| Crystal | Symmetry | Case | Theory | Volume per atom [A^3/atom] |
|---|---|---|---|---|
| Ag2CuSbTe4 | I-42m | - | HISS | 31.3 |
| NaO2Cl | C2/c | +0.5% uniaxial strain along [001] | LDA | 13.7 |